Calculated properties

Q: What does rigid-ion Morse (force field) give for ordered Sn0.25Si0.75O2 in Cmmm?
A: The energy relative to the Immm order is -11.84 meV/atom.

Q: What does rigid-ion Morse (force field) give for ordered Ge0.25Si0.75O2 in Pmmm?
A: The energy relative to the Immm order is 0.824 meV/atom.